r²SCAN predicts that BaCa2Y6O12 in P-6 (for T = 300 K) has a median free path (heat carriers) of 14 nm, a median speed (heat carriers) of 2.9 km/s and a median lifetime (heat carriers) of 5.0 ps. r²SCAN gives ErAsSe in Pnma (for T = 300 K) a median free path (heat carriers) of 17 nm, a median speed (heat carriers) of 2.0 km/s and a median lifetime (heat carriers) of 9.4 ps.